DFT results

GeSb2Te4, sheet by PBE (remark: doubtful) -> conduction band minimum below the vacuum level 4.24 eV
ZrNBr, nanosheet, biaxially strained in plane by -2% by HSE06 -> conduction band minimum below the vacuum level 4.10 eV
CuTe2Br, nanosheet by PBEsol -> conduction band minimum below the vacuum level 4.17 eV
MoO3, nanosheet, uniaxially strained in-plane by +1%, normal to a shortest lattice vector, remaining dimensions unchanged by PBE -> conduction band minimum below the vacuum level 6.47 eV
CdPbO2, nanosheet, biaxially strained in plane by +1% by HSE03 (remark: doubtful) -> conduction band minimum below the vacuum level 2.23 eV
HfS2, nanosheet by PBE -> conduction band minimum below the vacuum level 5.08 eV
TiBr3, nanosheet by HSE06 -> conduction band minimum below the vacuum level 4.29 eV
InGaS2, nanosheet by LDA -> conduction band minimum below the vacuum level 4.40 eV
VReSe2S2, nanosheet, uniaxial ΔL/L_0 = +0.5% along the in-plane direction orthogonal to a shortest lattice vector by PW91 (remark: doubtful) -> conduction band minimum below the vacuum level 4.28 eV
Mo2Te3S, nanosheet, biaxially strained in plane by +1.2% by r2SCAN+SOC (remark: doubtful) -> conduction band minimum below the vacuum level 3.91 eV
O3Br, nanosheet by PBE -> conduction band minimum below the vacuum level 7.16 eV
CuI, nanosheet, uniaxial ΔL/L_0 = +1.5% along the in-plane direction orthogonal to a shortest lattice vector by HSEsol -> conduction band minimum below the vacuum level 2.43 eV
WSeTe, nanosheet by HSE06@PBE (remark: doubtful) -> conduction band minimum below the vacuum level 3.65 eV
GeNBr, nanosheet, in the unit cell of SnNBr by MS2 -> conduction band minimum below the vacuum level 6.24 eV
TiBr2, sheet, +1.2% uniaxial strain along a shortest lattice vector by HSE06 -> conduction band minimum below the vacuum level 4.16 eV
Ga4TeSeS2, nanosheet by HSE06@PBE (remark: doubtful) -> conduction band minimum below the vacuum level 3.50 eV
GaS, nanosheet, biaxially strained in plane by +1.2% by HSEsol -> conduction band minimum below the vacuum level 3.81 eV
MoSSe, sheet, +2% biaxial strain in its plane by vdW-DF-cx (remark: doubtful) -> conduction band minimum below the vacuum level 4.04 eV
In3Al2GaSe6, sheet by LDA (remark: doubtful) -> conduction band minimum below the vacuum level 4.87 eV
MoTe2, nanosheet, uniaxially strained in-plane by +4.5%, normal to a shortest lattice vector, remaining dimensions unchanged by HSE06@PBE -> conduction band minimum below the vacuum level 3.55 eV
WMoO6, nanosheet, uniaxial strain ε_xx = -2.4%, x ∥ shortest lattice vector by PBE (remark: doubtful) -> conduction band minimum below the vacuum level 6.75 eV
PbSe, nanosheet, biaxially strained in plane by +2.4% by HSEsol -> conduction band minimum below the vacuum level 3.33 eV
InGaTe2, sheet by PBEsol (remark: doubtful) -> conduction band minimum below the vacuum level 3.94 eV
Al3In2GaSe6Te3, nanosheet by HSE06 (remark: doubtful) -> conduction band minimum below the vacuum level 4.60 eV